As3B4N (No. 215) / PET-OMAD-S (machine-learned potential) / arithmetic mean of the Voigt and Reuss shear moduli: 135.6 GPa / E_VRH: 322.4 GPa / highest Gamma-point phonon wavenumber of the calculated cell: 829.5 cm-1 / formation energy referenced to the F-43m phases of BN and BAs: 427.3 meV per atom / Voigt-Reuss-Hill Poisson ratio ν_VRH: 0.189 / HV (empirical estimate): 20.48 GPa
Al3RhRu2 (No. 164) / DFT (PBEsol) / arithmetic mean of the Voigt and Reuss shear moduli: 122.2 GPa / E_VRH: 309.0 GPa / highest Gamma-point phonon wavenumber of the calculated cell: 341.3 cm-1 / formation energy referenced to the Pm-3m phases of RuAl and RhAl: -26.56 meV per atom / Voigt-Reuss-Hill Poisson ratio ν_VRH: 0.264 / polycrystalline longitudinal elastic wave velocity vl: 6.847 km/s
Ba2Hg3Sr (No. 164) / PET-OMAD-S (machine-learned potential) / arithmetic mean of the Voigt and Reuss shear moduli: 14.85 GPa / E_VRH: 37.78 GPa / highest Gamma-point phonon wavenumber of the calculated cell: 92.25 cm-1 / formation energy referenced to the Pm-3m phases of SrHg and BaHg: 7.924 meV per atom / Voigt-Reuss-Hill Poisson ratio ν_VRH: 0.272 / polycrystalline longitudinal elastic wave velocity vl: 2.420 km/s
In4P3Sb (No. 121) / DFT-LDA / arithmetic mean of the Voigt and Reuss shear moduli: 30.73 GPa / E_VRH: 79.51 GPa / elastic tensor component C11: 91.40 GPa / elastic tensor component C12: 50.62 GPa / elastic tensor component C13: 50.84 GPa